{"compound": "Sr3PbN", "space_group": "Pm-3m", "method": "DFT-r2SCAN", "atomic volume [Å^3/atom]": 29.0}
{"compound": "tetragonal Ta4 Te1", "space_group": "P4/nmm", "method": "DFT-PBE", "atomic volume [Å^3/atom]": 20.9}
{"compound": "orthorhombic Ba2 O6 Re1 Ti1", "space_group": "Cmcm", "method": "r2SCAN+U", "atomic volume [Å^3/atom]": 13.0}
{"compound": "MoSi2-type Ti₂Zn", "method": "DFT-PBE", "atomic volume [Å^3/atom]": 16.4}